- ScHfRh2 (Fm-3m, #225): r²SCAN magnetization M 0.0 μB/atom
- Li2SiSe3 (Cmc21, #36): PBE magnetization M 0.0 μB/atom